CsCl-type RhAl(110) with one adsorbed Al atom per cell, 100 Å² surface cell | LAK + Boltzmann transport (remark: the same calculation in r2SCAN missed its lab check on pure metals; a wider cell would probably scatter more) | 1 - p (0 for a specular surface): 0.225 | Δρ·d per surface, thick-film limit, averaged over current directions: 6.60 μΩ cm nm | surface-scattering contribution to the resistivity–thickness product per surface, thick-film limit, current along [001]: 7.42 μΩ cm nm | surface-scattering contribution to the resistivity–thickness product per surface, thick-film limit, current along [1-10]: 5.89 μΩ cm nm | diffuse surface scattering cross section per defect: 12.6 Å² | Δ(ρt) relative to the clean surface, per defect per nm²: 3.70 μΩ cm nm